- (112) slab of tetragonal WSi2 with one Cu atom substituted at the W site 1.2 Å below its Si-terminated surface: r2SCAN+rVV10 on rescaled rev-vdW-DF2 geometries (remark: the same calculation in rev-vdW-DF2 missed its lab check on pure metals) substitution energy of Cu for W relative to bulk Cu and bulk W 2.18 eV, energy of segregation from the corresponding site 5.1 Å deep to this site (negative if favorable) -0.44 eV
- suspended 5-cation-layer-thick membrane cut parallel to the (011) plane of polar orthorhombic HfO2 (Pmn2_1), orientation given for a 3.4 × 5.1 × 3.8 Å bulk cell, fluorine added as F⁻ to the positive face and substituted for oxygen on the negative face, 1 per face per 43 Å² cell: LDA on r2SCAN+rVV10 geometries (remark: not checked against measurements) E(parent bulk) − E(monoclinic P21/c bulk) 101.0 meV per cation